{"compound": "NH2/NH-terminated β-Si3N4(0001) (6.0 and 6.0 nm⁻², respectively)", "system": "etch step (*N)2(*NH)Si(CF3) + H2O(g) → (*N)2Si(CF3)(OH) + *NH2 (H2O breaking the Si-N back bond (to *NH)), 1.50 nm² slab cell", "method": "ωB97M-V//r²SCAN+rVV10 with a CCSD(T) cluster correction", "remark": "not checked against measurements", "adsorption energy of the reactant in the initial state, negative when bound [eV]": -0.45, "product energy with respect to the separated reactants [eV]": 1.92}
{"compound": "Sc substituting for Al at the coincidence interface of Al3Sc(111) with N-terminated TiN(111)", "system": "one antisite atom per 0.87 nm², matched at 1:4 surface cells, rotated by 0°, TiN strained by -3.4% and -3.4%", "method": "PBEsol", "remark": "the same calculation in r2SCAN missed its lab check; an idealized interface, with no sites tried inside the TiN; the conductor would break within itself first", "antisite-induced change in W_sep per atom, Rice–Wang thermodynamic model, antisite on the Al3Sc fracture surface (negative if embrittling) [eV]": 1.17}
{"compound": "cubic NiAl", "space_group": "No. 221", "system": "vacancy-assisted W migration, replacing aluminum, with an aluminum-site vacancy as its partner", "method": "optB86b-vdW on r²SCAN geometries", "remark": "the same calculation in r2SCAN missed its lab check", "Ea for diffusion at constant cv [eV]": 2.17}
{"compound": "aqueous cleavage of the Si-Si bond of Si(OH)-Si under the dimer of a nine-atom cage cut from Si(100) and capped with H (a cluster model of silicon) by F⁻", "system": "explicit solvation by 3 further H2O, 1 mol dm⁻³ etchant, by an associative mechanism", "method": "ωB97M-V/SMD//B3LYP-D4", "remark": "this method missed its lab check", "ΔE_elec of the product complex vs. separated reactants [kJ mol⁻¹]": -119.3}
{"compound": "amorphous InGaZnO_x (In/Ga/Zn molar ratio 3/1/1)", "system": "O atom (bonded to 1 In and 2 Ga at 1.83 to 2.16 Å), quenched structure 1, no defects", "method": "HSE06 on r²SCAN geometries", "remark": "such values missed their lab check; a learned potential made the glass", "C_Q (e²qQ/h) of ¹⁷O [MHz]": 5.46}
{"compound": "W-W contact between bcc (110) faces with interfacial O at 7 at/nm²", "system": "from bottom to top, no twist between close-packed directions", "method": "RPBE", "remark": "the same calculation in r2SCAN missed its lab check; an idealized interface", "W_sep at the weakest cut [J/m^2]": 2.94}
{"compound": "transfer of one I atom from adsorbed Al(CH3CH(CH3)O)I2 to the Al-terminated γ-TiAl(110) surface to leave adsorbed Al(CH3CH(CH3)O)I", "method": "harmonic transition-state theory on RPBE//rev-vdW-DF2", "log₁₀ of the forward rate constant kf (s⁻¹) at 200 °C": 11.6, "log₁₀ of the forward rate constant kf (s⁻¹) at 300 °C": 11.8, "log₁₀ of the forward rate constant kf (s⁻¹) at 400 °C": 11.9, "log10 of the reverse rate constant in s⁻¹ at 300 °C, per site at unit coverages": 11.5, "reactive sticking coefficient at 300 °C (log10)": 0.0}
{"compound": "the gas-phase reaction GeMe3(dmp) → GeMe3 + dmp", "system": "dmp: 3-dimethylaminopropyl", "method": "a collision-limit estimate on PBE0-D3(BJ)", "remark": "not checked against measurements", "log10 of the upper-bound first-order rate constant (s⁻¹) in the high-pressure limit at 200 °C": -13.9, "log10 of the upper-bound first-order rate constant (s⁻¹) in the high-pressure limit at 300 °C": -7.9, "log10 of the upper-bound first-order rate constant (s⁻¹) in the high-pressure limit at 400 °C": -3.6}
{"compound": "otherwise H-covered Si(001)-2×1, with one Ge atom in the nearest like top site that isn't bonded to the site", "system": "reaction Cl* + H* → HCl(g) (recombinative desorption) at the two atoms of one dimer (Si-Cl and Si-H), 2.36 nm² cell", "method": "RPBE//r²SCAN+rVV10", "remark": "r2SCAN+rVV10 missed its lab check on barriers; a lower path may exist; no saddle was found", "reaction barrier [eV]": 2.50}
{"compound": "Si dangling bond (backed by two Si and one O) with added H near the interface of HfO2/SiO2 on Si(001) (model 2)", "system": "0.6 Å from the bottom SiO2/Si(001) interface (interface 4), on the Si side", "method": "r2SCAN", "remark": "one site in one model; a lower structure may be missing; the same calculation in HSE06 missed its lab check", "energy of passivation with H2 molecules as the source or sink of atoms (EF midway between the Si VBM and CBM, negative if exothermic) [eV]": -1.33}
{"compound": "gaseous c-C2H4O", "system": "name: ethylene oxide", "method": "ωB97X-D3(BJ)", "internuclear distance of the C–H bond [Å]": 1.087, "C–C interatomic distance [Å]": 1.462, "internuclear distance of the C–O bond [Å]": 1.422}
{"compound": "m-HfO2", "system": "F(i)-C(O), charge 0, spin 1/2, on the O site with 3 Hf at a mean 2.08 Å, about C1 symmetry, nucleus: O with 4 Hf at 2.10 to 2.26 Å, 2.72 Å from the atom with the most spin", "method": "r²SCAN on HSE06 geometries", "remark": "a lower, rearranged state exists; in a test radical the isotropic part was over 25% off the all-electron value", "¹⁷O isotropic hyperfine coupling constant [MHz]": -17.9, "anisotropic ¹⁷O hyperfine coupling constant b (A∥ = a + 2b) [MHz]": -3.71}
{"compound": "additional O atom in a-Ru72B28", "system": "in one cell, at the highest saddle of the easiest endless path, with nearby atoms Ru 1.94, Ru 1.95, Ru 2.00, Ru 2.46 Å away, without zero-point energy", "method": "r2SCAN", "remark": "not checked against measurements; for H in metallic glasses such barriers are mostly above the measured ones; a learned potential made the glass", "activation energy of permeability (per atom, from triplet-state O2 gas) [eV]": 1.01, "diffusion energy barrier [eV]": 1.51}
{"compound": "transition state in the aqueous cleavage of the Si-C bond of Si(OH)2F-CH2SiH3 (a cluster model of SiC or SiCO) by HF", "system": "3 further explicit waters, etchant at 1 mol/L, direct path with no adduct; at this point: Si-F forms, Si-C breaks and 3 H transfers", "method": "B3LYP-D4/C-PCM", "distance between the central Si and the leaving C [Å]": 2.017, "unsigned wavenumber of the imaginary mode [cm^-1]": 661, "forming Si–F bond distance [Å]": 1.736, "angle of the bond being formed to the leaving-group bond [degrees]": 85}
{"compound": "Ar + Pd system (two neutral atoms in free space)", "system": "lowest state identified, atoms colliding head-on, vs. initial relative kinetic energy", "method": "scalar-relativistic MP2", "remark": "not checked against measurements", "turning-point distance for a collision energy of 1000 eV [Å]": 0.572, "turning-point distance for a collision energy of 3000 eV [Å]": 0.390}
{"compound": "individual Cu atom on the (0001) surface of Zr", "method": "RPBE", "remark": "the same calculation in r2SCAN+rVV10 missed its lab check on metal adatoms; the program warned about an electronic state; the slab's magnetism may be an artefact", "adsorption energy referenced to the isolated gas-phase atom (negative if bound) [eV]": -3.085}